Q: What does LAK ΔSCF on r²SCAN geometries give for an In atom (with a share of the trapped electrons; neighbours O at 2.15, 2.27 and 2.28 Å; nearest metal In at 3.06 Å; 2.64 Å from the defect) at interstitial H (charge -1; as a hydroxyl; nearest metals Ga at 2.3 Å, Zn at 2.4 Å, In at 2.6 Å, Zn at 2.9 Å and In at 3.0 Å) in low-density a-InGaZnO4 (ρ = 4.75 g/cm³) (remark: not checked against measurements; a learned potential made the glass; metals trap two of the electrons, and in HSE06 such forms are almost never as stable as charge +1; without the cell's charged background, about 0.2 eV higher per unit of positive charge)?
A: The XPS chemical shift ΔEb of the In 3d level relative to its mean in the defect-free film is -0.54 eV.